Calculated properties

(10-10)-oriented Ca3Al3SbSi2O14 surface in #150 / r2SCAN / surface formation energy 1.19 J m⁻²
(10-11)-oriented Fe6Co surface in #166 / r2SCAN / surface formation energy 2.77 J m⁻²
(100)-oriented half-Heusler ScRhTe surface / r2SCAN / surface formation energy 1.17 J m⁻²
(101)-oriented In2TeS2 surface in #109 / r2SCAN+rVV10 (remark: may be polar) / surface formation energy 0.58 J m⁻²
Ti5Fe3 in P4/mmm, (104) surface / r2SCAN / surface formation energy 2.23 J m⁻²
(1-22)-oriented P4O7Se surface in #2 / r2SCAN+D4 / surface formation energy 0.13 J m⁻²
(110)-oriented Fe2CoSn surface in #216 / r2SCAN / surface formation energy 1.49 J m⁻²
AlSiTe3 in P-31m, (10-13) surface / r2SCAN+rVV10 / surface formation energy 0.25 J m⁻²
(001)-oriented MgZnTe2 surface in #115 / r2SCAN+rVV10 / surface formation energy 0.48 J m⁻²
LiNiPO4 in Pnma, (121) surface / r2SCAN+U / surface formation energy 1.00 J m⁻²
Ca3BN3 in P4/mmm, (110) surface / r2SCAN+rVV10 / surface formation energy 0.83 J m⁻²
(201)-oriented OsGe surface in #198 / r2SCAN / surface formation energy 1.80 J m⁻²
(HI)(I2) in P21/c, (31-2) surface / r2SCAN+rVV10 / surface formation energy 0.17 J m⁻²
(110)-oriented BeGeN2 surface in #33 / r2SCAN+rVV10 / surface formation energy 2.35 J m⁻²
(102)-oriented HfCuSiAs surface in #129 / r2SCAN / surface formation energy 1.36 J m⁻²
(20-3)-oriented Zr4Zn2O surface in #12 / r2SCAN / surface formation energy 1.74 J m⁻²
(001)-oriented SrCaAl2Si2N6 surface in #1 / r2SCAN / surface formation energy 1.52 J m⁻²
(0001)-oriented RbK2Ag3Sb2 surface in #166 / r2SCAN+rVV10 / surface formation energy 0.33 J m⁻²
Ga4GeSb2Se in I-4, (102) surface / r2SCAN / surface formation energy 0.59 J m⁻²
(11-23)-oriented MnCo3Si4 surface in #146 / r2SCAN / surface formation energy 1.94 J m⁻²
β-Y2Si2O7 in C2/m, (132) surface / r2SCAN / surface formation energy 1.25 J m⁻²
(123)-oriented Ag2MnGeS4 surface in #82 / r2SCAN (remark: may be polar) / surface formation energy 0.55 J m⁻²
(001)-oriented La4Ni3Zn surface in #25, no spin / r2SCAN / surface formation energy 0.60 J m⁻²
(010)-oriented Rb2SiS3 surface in #12 / r2SCAN / surface formation energy 0.19 J m⁻²
(111)-oriented antifluorite Sr2Si surface / r2SCAN / surface formation energy 0.45 J m⁻²
(101)-oriented chalcopyrite CdSnP2 surface in #122 / r2SCAN / surface formation energy 0.69 J m⁻²
(021)-oriented SrCa3O4 surface in #65 / r2SCAN / surface formation energy 0.70 J m⁻²
(310)-oriented C3N3Cl3 surface in #15 / r2SCAN+D4 / surface formation energy 0.14 J m⁻²
Ta2CoB2 in Immm, (121) surface / r2SCAN / surface formation energy 3.50 J m⁻²
(010)-oriented Sr4RuNbO8 surface in #65 / r2SCAN / surface formation energy 0.83 J m⁻²
(011)-oriented SrSi7N10 surface in #7 / r2SCAN+rVV10 (remark: may be polar) / surface formation energy 2.45 J m⁻²
(001)-oriented Rb2CoF4 surface in #139 / r2SCAN / surface formation energy 0.16 J m⁻²